{"compound": "thermal ALD of Rh on Rh(111) from [RhCl(CO)2]2, then chd", "system": "doses: 10 Pa for 2 s then 100 Pa for 10 s, with 5 s purges, chd: 1,3-cyclohexadiene", "method": "a mean-field microkinetic model on rev-vdW-DF2 (worse than guessing on published processes)", "remark": "this model missed its lab check; the model has no sink for the precursor's carbon, so any that stays limits growth; self-limited growth, with solid C favoured; not yet steady", "net Rh growth per cycle at 200 °C [atoms/nm²]": 0.29}